Computed values

Task: estimate the r2SCAN+rVV10 result for Sr(CF4)6(PF6)2 [R-3].
Answer: total magnetic moment per atom 0.00 Bohr magnetons per atom

Q: What does r2SCAN give for SrInAlO4 [Pnma]?
A: The volumetric mass density is 4.78 g/cm³, the ΔE vs. competing phases is 40 meV per atom and the cohesion energy is 5.48 eV per atom.

Q: What does r2SCAN+rVV10 give for MgZrSnO4 [Pnma]?
A: The total magnetic moment per atom is 0.00 Bohr magnetons per atom.

Q: What does HSE06 give for Sr4BiSbTe [I212121]?
A: The calculated band gap is 1.82 eV.